First-principles data

gas-phase reaction e + IrOCl₂ → IrOCl + Cl⁺ + 2e by CCSD(T)//ωB97X-D3(BJ) (remark: not checked against measurements; some of this molecule's thresholds have a large triples correction; spin-contaminated) => thermochemical threshold energy at 0 K 15.66 eV
Al(OMe)3 adsorbed on α-cristobalite SiO2(101) with 4.9 single silanols per nm², coverage 0.61 per nm², intact by RPBE-D3//r2SCAN+rVV10 (remark: the same calculation in r2SCAN+rVV10 missed its lab check; counts from the monomer, though the vapour can be largely dimers) => adsorption energy (negative if bound) -1.58 eV
electron-impact fragmentation of HfCl₃(O₂CH) gas into the positive ion HfCl₃⁺ and the negative ion O₂CH⁻ by r2SCAN-D4//ωB97X-D3(BJ) (remark: not checked against measurements) => thermochemical threshold energy at 0 K 9.90 eV
non-crystalline TiO₂ with 4.1 surface OH groups per square nanometer, HfCl4 adsorbed on a full inhibitor layer of butanethiol (bound by BuSH + OH* → C4H9S* + H2O; 2.7 per nm²), less one molecule per cell,, simulation cell cross-section 1.46 nm² by HSE06-D3(BJ)//r2SCAN+rVV10 (remark: not checked against measurements; one patch of a glass that a learned potential made) => molecular adsorption energy (negative if bound) -2.26 eV